ZnSnN2 [#187]; DFT-PBEsol; a 3.630 Å; c 4.487 Å
Sc2InN3 [#71], S_{N} (site 1 of 2), biaxially strained by +2.4% in the (001) plane ({110} in cubic notation), substituted fraction 1/15; DFT-PBEsol; a 3.297 Å; b lattice parameter 4.648 Å; c 9.636 Å; avg. dopant–NN distance (6 neighbors) 2.499 Å; relative change in volume per atom 1.867 %
Y3In2Al2GaN8 [#8], Zr_{Y} (site 3 of 3), 1 in every 6 substituted; DFT-PBEsol; a 21.01 Å; b lattice parameter 3.195 Å; c 5.606 Å; avg. dopant–NN distance (6 neighbors) 2.243 Å; relative change in volume per atom -1.766 %
HgS [#186], Ga_{Hg} (site 1 of 3), 5.56% Ga doping; DFT-PBEsol; a 4.162 Å; c 20.31 Å; avg. dopant–NN distance (4 neighbors) 2.328 Å; relative change in volume per atom -0.613 %
ZrCl4 [#2]; r²SCAN+D3(BJ); a 6.220 Å; b lattice parameter 6.314 Å; c 7.349 Å
Pd [Fm-3m]; DFT-PBEsol; a 3.877 Å; mass per unit volume 12.13 g/cm3; mean nearest-neighbour distance 2.741 Å; minimum distance between any two atoms 2.741 Å; vs measured: a = 3.89 Å (fcc, 298 K), density 12.02 g/cm³ (at STP)
Hf3ZrN4 [Imm2]; DFT-PBE; a 3.164 Å; b lattice parameter 10.92 Å; c 5.482 Å; mass per unit volume 11.97 g/cm3; mean nearest-neighbour distance 2.271 Å; minimum distance between any two atoms 2.267 Å
GaAlO3 [#148], Pb_{Al}, 1 in every 8 substituted; DFT-PBE; a 5.025 Å; c 13.55 Å; avg. dopant–NN distance (6 neighbors) 2.273 Å; relative change in volume per atom 4.675 %